First-principles data

beta-MoSi2 (space group P6222), +1.8% shear strain between [1-100] and [0001] by AM05 => E_strain 2.018 meV atom⁻¹, τ_shear 2.726 GPa
YNaSTe (space group Cmmm) by r2SCAN meta-GGA => static relative permittivity 17.3
MoZrSe3Te (space group P3m1), at 4 gigapascals by r2SCAN+rVV10 => lowest q = 0 optical phonon frequency ν_opt (minus sign if imaginary) 28.93 cm^-1
Al2Hf3B4 (space group R32), uniaxially strained by -1.6% along [1-100] by r2SCAN meta-GGA => electronic DOS in a window of about ±0.2 eV centered on the Fermi energy 0.123 states/eV per atom, E_strain 2.942 meV atom⁻¹, axial stress under uniaxial loading (tensile positive) -4.833 GPa